Simulation summary

At the r²SCAN level, W2RuSi3 (space group P21) shows an atomic volume of 14.0 Å³/atom. At the r2SCAN+rVV10 level, the (0001) surface of Sb4Te2S (space group R-3m) shows an E_surf of 0.18 J/m². According to r2SCAN+rVV10, triclinic Bi8Sm13Na19O40 (space group #1) has an atomic volume of 14.9 Å³/atom. In the lab, Li3P (P63/mmc) shows a density of 1.43 g/cm³ (Na3As type, 298 K). According to r²SCAN, hexagonal Li3P (space group P63/mmc) has a theoretical density of 1.47 g/cm³, an E_hull (compound itself excluded from the hull) of -114 meV per atom and a cohesive energy of 2.83 eV atom⁻¹. According to r2SCAN+rVV10, rhombohedral SnGa2O3 (space group #148) has a theoretical density of 4.97 g/cm³, an E_hull (compound itself excluded from the hull) of 168 meV per atom and a cohesive energy of 4.63 eV atom⁻¹. According to r²SCAN, η-Ta2N3 (space group Pnma) has a theoretical density of 13.49 g/cm³, an E_hull (compound itself excluded from the hull) of 55 meV per atom, a cohesive energy of 7.29 eV atom⁻¹ and a N(EF) of 0.26 per eV per atom. At the r²SCAN level, orthorhombic NbPdAgO4 (space group #29) shows a ΔHf of -1.62 eV atom⁻¹. According to r²SCAN, monoclinic PtCa2GeP4 (space group #13) has a net magnetic moment μ of 0.00 μ_B/atom. According to r2SCAN+rVV10, tetragonal ZrSiSe4 (space group #142) has a calculated minimum direct band gap of 0.98 eV. At the r²SCAN level, L12 CrPt3 (space group Pm-3m) shows a shear modulus of 91 GPa and a Young's modulus of elasticity of 242 GPa. According to r2SCAN+rVV10, monoclinic Ag4ZrAs3 (space group #8) has a net magnetic moment μ of 0.00 μ_B/atom. According to r²SCAN, trigonal Mo2TaC2 (space group #164) has a ΔHf of -0.35 eV atom⁻¹. At the r²SCAN level, monoclinic Sn7Ge3 (space group #4) shows a ΔHf of 0.04 eV atom⁻¹. At the r²SCAN level, a (01-15) slab of rhombohedral Zr2Hf2CN3 (space group #166) shows a work function of 3.08 eV. According to PBEsol, cubic MoMn2Ge (space group #225) has a ΔHf of -0.08 eV atom⁻¹. According to r2SCAN+rVV10, orthorhombic Mg2(CH2O2N)(BO3) (space group #40) has a shear modulus of 12 GPa and a Young's modulus of elasticity of 34 GPa.